Calculated properties

InGaZnO4 in P2/m, Mg on Zn's site next to a vacancy of Zn, Ga and Zn ordered in rows, charge -1, spin 1/2, about C1 symmetry, nucleus: In with 6 O at 2.09 to 2.24 Å, 4.73 Å from the atom with the most spin | PBEsol on HSE06 geometries (remark: this charge is never the stable one; the isotropic part lacks core polarization) | isotropic hyperfine coupling constant a$_{iso}$ for ¹¹⁵In: -44.7 MHz | b(¹¹⁵In) (A∥ = a + 2b): 1.35 MHz
bixbyite indium(III) oxide in Ia-3, no. 206, F–vacancy defect pair ($\mathrm{F_{O}}$–$\mathrm{V_{In}}$), charge -1, spin 1/2, on the In site with 6 O at a mean 2.19 Å, about C1 symmetry, nucleus: In with 6 O at 2.11 to 2.27 Å, 2.27 Å from the atom with the most spin | r2SCAN on HSE06 geometries (remark: this charge is never the stable one; the isotropic part lacks core polarization) | isotropic hyperfine coupling constant a$_{iso}$ for ¹¹⁵In: -67.7 MHz | b(¹¹⁵In) (A∥ = a + 2b): -2.65 MHz
zinc-blende indium(III) phosphide, interstitial P ($\mathrm{P_{i}}$), charge 0, spin 1/2, about Cs symmetry, nucleus: In with 5 P at 2.53 to 2.93 Å, 2.93 Å from the atom with the most spin, mean of 2 alike | PBEsol on HSE06 geometries (remark: the isotropic part lacks core polarization) | isotropic hyperfine coupling constant a$_{iso}$ for ¹¹⁵In: 10.5 MHz | b(¹¹⁵In) (A∥ = a + 2b): -3.76 MHz